Computed values

| Formula | Space group | Case | Theory | Remark | Result | lab value |
|---|---|---|---|---|---|---|
| NaLi2CrO4(1 0 0) surface | I-42m | film thickness 12.5 Å | HISS | doubtful: this k-mesh is coarse for a metal | electron affinity 4.48 eV | - |
| Pd12Zn3Bi | P4/mmm | neutral V_Pd center (site 2 of 5), calculated in a cell of 32 atoms | r²SCAN | - | electronic density of states near the Fermi level (within about 0.4 eV) 0.737 states/eV per atom | - |
| GeSiCSn(0 1 0) surface | Pmm2 | film thickness 16.9 Å | BEEF-vdW | doubtful: it includes the strain energy of another functional's geometry | specific surface energy 0.95 J/m2 | - |
| YIrZn4 | F-43m | neutral Y_Zn center, calculated in a cell of 24 atoms | PBEsol | - | calculated maximum bandgap in the neighbourhood of the Fermi energy 0.464 eV; calculated electronic gap between occupied and empty levels 0.000 eV | - |
| NbIr2Rh | P4/mmm | Mo_Nb center, substitution level 1/8 | PBEsol | - | electronic density of states near the Fermi level (within about 0.4 eV) 0.477 states/eV per atom | - |
| gunningite (H2ZnSO5) | - | neutral V_S center, calculated in a cell of 36 atoms | HSE06 | doubtful | calculated maximum bandgap in the neighbourhood of the Fermi energy 2.922 eV | - |
| CoPd5Cu6Sn4 | Fmmm | - | PET-OMat-S (machine-learned potential) | - | modulus of rigidity (Hill average) 31.00 GPa; Young's modulus (Voigt–Reuss–Hill average) 85.83 GPa; ω_max(Γ) of the simulation cell 209.9 cm^-1; mixing enthalpy with respect to Pmmm Co3Cu3Sn2 and Pmmm Pd3Cu3Sn2 16.05 meV atom⁻¹; Poisson's ratio from the Hill-averaged bulk and shear moduli 0.385; longitudinal wave velocity of the polycrystalline aggregate 4.085 km s⁻¹ | - |
| Ca2AlSi | - | (010)-cut slab, about 11 Å thick, orientation given in the ordered crystal's axes, with lithium in place of the outermost calcium | HSE06 | - | calculated band gap Eg 0.00 eV | - |
| Y2RhPd | Fm-3m | (110) surface, 9.7 Å film | r²SCAN | - | E_vac − EF 3.40 eV | - |
| 2H-MoTe2 | P6_3/mmc | Se_Te center, Se doping level: 6.25% | RS-DDH | - | calculated maximum bandgap in the neighbourhood of the Fermi energy 1.066 eV; calculated electronic gap between occupied and empty levels 1.066 eV | undoped MoTe2 (2H, P63/mmc): band gap 1.0 eV (bulk, indirect) |
| Cu3Au-type PtCu3 | - | Ag_Pt center, substitution level 1/8 | SG4 | - | substitution energy 0.61 eV | - |
| NbPt12Al3 | P4/mmm | neutral V_Pt center (site 4 of 5), 32-atom cell, μi = μi(pure element) | r2SCAN-L | doubtful: it includes the strain energy of another functional's geometry | formation energy 1.22 eV | - |
| SrAuSbSe3 | P2_1/m | La_Sr center, substitution level 1/4 | PBEsol | - | electronic density of states near the Fermi level (within about 0.4 eV) 0.216 states/eV per atom | - |
| BaCu2PdO4 | Ama2 | - | r²SCAN | doubtful: the cell and its end members may not have kept one structure | mixing enthalpy with respect to Pm-3n BaCu3O4 and Pm-3n BaPd3O4 -14.34 meV atom⁻¹ | - |
| MgZn3Si4N8 | C2 | - | GW (G0W0@r2SCAN) | - | calculated band gap Eg 4.66 eV | - |
| Cs2CaCl2I2(1 0 0) surface | I4/mmm | film thickness 8.1 Å | HSE06 | - | mean NN distance 3.121 angstrom; geometric slab thickness excluding atomic radii 5.689 angstrom; minimum interatomic distance 2.671 angstrom | - |